Simulation summary

With ωB97X-D3(BJ), we obtain for the initial complex of MoO2Br2 with In(CH3)3 on the gas-phase ligand-exchange pathway to MoO2(CH3)Br + In(CH3)2Br (S = 0) an In-Br bond distance (bond that forms during the reaction) of 4.99 Å and a Mayer bond index of the In-Br bond that the reaction creates of 0.00.